Calculated properties

At the DFT-r2SCAN level, Hf2Co4Ga3 (C2/m) shows a number of 5d electrons per hafnium atom in filled states of 3.2, an occupied Hf 5d band centre relative to EF of -2.85 eV, a number of 3d electrons per cobalt atom in filled states of 7.9, an occupied Co 3d band centre relative to EF of -2.15 eV, a number of 4s electrons per gallium atom in filled states of 1.1 and an occupied Ga 4s band centre relative to EF of -7.56 eV. At the DFT-r2SCAN level, Sr2Rh2As (C2/c) shows a number of 4d electrons per rhodium atom in filled states of 8.7, an occupied Rh 4d band centre relative to EF of -2.12 eV, a number of 4s electrons per arsenic atom in filled states of 1.7, an occupied As 4s band centre relative to EF of -11.75 eV, a number of 4p electrons per arsenic atom in filled states of 3.8 and an occupied As 4p band centre relative to EF of -4.04 eV. According to DFT-r2SCAN, Rb2K3OsO6 (C2/m) has a number of 4p electrons per rubidium atom in filled states of 5.9, a centre of gravity of the occupied Rb 4p states with respect to the top of the valence band of -11.26 eV, a number of 3p electrons per potassium atom in filled states of 5.9, a centre of gravity of the occupied K 3p states with respect to the top of the valence band of -14.32 eV, a number of 5d electrons per osmium atom in filled states of 4.9 and a centre of gravity of the occupied Os 5d states with respect to the top of the valence band of -6.11 eV. At the DFT-r2SCAN level, V2Mo8Al (C2/m) shows a number of 3d electrons per vanadium atom in filled states of 3.8, an occupied V 3d band centre relative to EF of -1.77 eV, a number of 4d electrons per molybdenum atom in filled states of 5.3, an occupied Mo 4d band centre relative to EF of -2.50 eV, a number of 3p electrons per aluminum atom in filled states of 2.2 and an occupied Al 3p band centre relative to EF of -3.13 eV. At the DFT-r2SCAN level, Sr2Ag2NiO2Se2 (I4/mmm) shows a number of 4p electrons per selenium atom in filled states of 5.1 and a centre of gravity of the occupied Se 4p states with respect to the top of the valence band of -2.68 eV. At the DFT-r2SCAN level, Y2Ge2O7 (P4_32_12) shows a number of 2p electrons per oxygen atom in filled states of 5.0 and a centre of gravity of the occupied O 2p states with respect to the top of the valence band of -1.75 eV. According to DFT-r2SCAN, Mg2CoIrAs2 (Ibam) has a number of 4p electrons per arsenic atom in filled states of 4.2 and an occupied As 4p band centre relative to EF of -4.49 eV. At the r2SCAN+rVV10 level, KHgInCl6 (P-31c) shows a number of 3p electrons per potassium atom in filled states of 6.0, a centre of gravity of the occupied K 3p states with respect to the top of the valence band of -11.23 eV, a number of 5d electrons per mercury atom in filled states of 10, a centre of gravity of the occupied Hg 5d states with respect to the top of the valence band of -4.90 eV, a number of 5s electrons per indium atom in filled states of 0.8 and a centre of gravity of the occupied In 5s states with respect to the top of the valence band of -6.20 eV. At the r2SCAN+rVV10 level, Ho2Sb5 (P2_1/m) shows a number of 5d electrons per holmium atom in filled states of 2.2, an occupied Ho 5d band centre relative to EF of -2.65 eV, a number of 5s electrons per antimony atom in filled states of 1.6, an occupied Sb 5s band centre relative to EF of -9.31 eV, a number of 5p electrons per antimony atom in filled states of 3.4 and an occupied Sb 5p band centre relative to EF of -2.86 eV. At the DFT-r2SCAN level, Co5PdSe8 (F-43m) shows a number of 3d electrons per cobalt atom in filled states of 7.7, an occupied Co 3d band centre relative to EF of -1.85 eV, a number of 4d electrons per palladium atom in filled states of 9.1, an occupied Pd 4d band centre relative to EF of -2.80 eV, a number of 4p electrons per selenium atom in filled states of 4.4 and an occupied Se 4p band centre relative to EF of -3.87 eV. According to r2SCAN+rVV10, MnSn5Se6 (C2/m) has a number of 3d electrons per manganese atom in filled states of 5.3, a centre of gravity of the occupied Mn 3d states with respect to the top of the valence band of -3.66 eV, a number of 5s electrons per tin atom in filled states of 1.9, a centre of gravity of the occupied Sn 5s states with respect to the top of the valence band of -6.24 eV, a number of 5p electrons per tin atom in filled states of 1.7 and a number of 4p electrons per selenium atom in filled states of 4.6. At the r2SCAN+rVV10 level, Y6FeTe2 (P-62m) shows a number of 4d electrons per yttrium atom in filled states of 2.2, an occupied Y 4d band centre relative to EF of -1.58 eV, a number of 3d electrons per iron atom in filled states of 6.7, an occupied Fe 3d band centre relative to EF of -2.47 eV, a number of 5s electrons per tellurium atom in filled states of 1.6 and an occupied Te 5s band centre relative to EF of -12.61 eV. At the r2SCAN+rVV10 level, Ba2TiS4 (P2_1/m) shows a number of 5p electrons per barium atom in filled states of 6.0, a centre of gravity of the occupied Ba 5p states with respect to the top of the valence band of -11.80 eV, a number of 3d electrons per titanium atom in filled states of 2.7, a number of 3p electrons per sulfur atom in filled states of 5.0 and a centre of gravity of the occupied S 3p states with respect to the top of the valence band of -1.44 eV. According to DFT-r2SCAN, Y2Co3Al (P6_3/mmc) has a number of 4d electrons per yttrium atom in filled states of 2.3, an occupied Y 4d band centre relative to EF of -2.27 eV, a number of 3d electrons per cobalt atom in filled states of 7.7, an occupied Co 3d band centre relative to EF of -2.48 eV, a number of 3p electrons per aluminum atom in filled states of 2.6 and an occupied Al 3p band centre relative to EF of -2.56 eV. At the r2SCAN+rVV10 level, KCdAsBr6 (P312) shows a number of 4p electrons per arsenic atom in filled states of 2.4, a number of 4p electrons per bromine atom in filled states of 5.5 and a centre of gravity of the occupied Br 4p states with respect to the top of the valence band of -1.50 eV. At the DFT-r2SCAN level, ZrMo3 (P4/mmm) shows a number of 4d electrons per zirconium atom in filled states of 3.1, an occupied Zr 4d band centre relative to EF of -1.83 eV, a number of 4d electrons per molybdenum atom in filled states of 5.2 and an occupied Mo 4d band centre relative to EF of -2.23 eV. According to r2SCAN+rVV10, C2H2CdClN3 (C2/c) has a number of 1s electrons per hydrogen atom in filled states of 0.7, a centre of gravity of the occupied H 1s states with respect to the top of the valence band of -6.11 eV, a number of 3p electrons per chlorine atom in filled states of 5.7 and a centre of gravity of the occupied Cl 3p states with respect to the top of the valence band of -1.64 eV. According to DFT-r2SCAN, Zr6Pb2O (P4/mnc) has a number of 2p electrons per oxygen atom in filled states of 4.8 and an occupied O 2p band centre relative to EF of -6.95 eV. At the r2SCAN+rVV10 level, BaSnTe3 (C2/m) shows a number of 5p electrons per barium atom in filled states of 6.0, a centre of gravity of the occupied Ba 5p states with respect to the top of the valence band of -13.24 eV, a number of 5s electrons per tin atom in filled states of 1.4, a centre of gravity of the occupied Sn 5s states with respect to the top of the valence band of -7.79 eV, a number of 5p electrons per tin atom in filled states of 2.2 and a number of 5s electrons per tellurium atom in filled states of 1.8. According to DFT-r2SCAN, ordered NbRhSn0.5Ge0.5 (Pm) has a number of 4d electrons per niobium atom in filled states of 4.1, a centre of gravity of the occupied Nb 4d states with respect to the top of the valence band of -2.03 eV, a number of 4d electrons per rhodium atom in filled states of 8.2, a centre of gravity of the occupied Rh 4d states with respect to the top of the valence band of -3.01 eV, a number of 5s electrons per tin atom in filled states of 1.3 and a centre of gravity of the occupied Sn 5s states with respect to the top of the valence band of -7.71 eV. At the DFT-r2SCAN level, HoAuGe (P6_3mc) shows a number of 5d electrons per holmium atom in filled states of 2.2, an occupied Ho 5d band centre relative to EF of -3.77 eV, a number of 5d electrons per gold atom in filled states of 9.5, an occupied Au 5d band centre relative to EF of -6.07 eV, a number of 4s electrons per germanium atom in filled states of 1.4 and an occupied Ge 4s band centre relative to EF of -9.70 eV. At the DFT-r2SCAN level, Mn3Ni3As2P (P-62m) shows a number of 3d electrons per manganese atom in filled states of 5.6, an occupied Mn 3d band centre relative to EF of -3.09 eV, a number of 3d electrons per nickel atom in filled states of 8.9, an occupied Ni 3d band centre relative to EF of -2.25 eV, a number of 4s electrons per arsenic atom in filled states of 1.6 and an occupied As 4s band centre relative to EF of -12.50 eV. According to DFT-r2SCAN, Sc2Fe5GeB2 (P4/mbm) has a number of 4p electrons per germanium atom in filled states of 3.2, an occupied Ge 4p band centre relative to EF of -3.96 eV, a number of 2p electrons per boron atom in filled states of 2.7 and an occupied B 2p band centre relative to EF of -3.98 eV. According to DFT-r2SCAN, LaAg2Ga (Amm2) has a number of 5d electrons per lanthanum atom in filled states of 2.3, an occupied La 5d band centre relative to EF of -2.39 eV, a number of 4f electrons per lanthanum atom in filled states of 0.2, an occupied La 4f band centre relative to EF of -1.85 eV, a number of 4d electrons per silver atom in filled states of 9.7 and an occupied Ag 4d band centre relative to EF of -5.20 eV.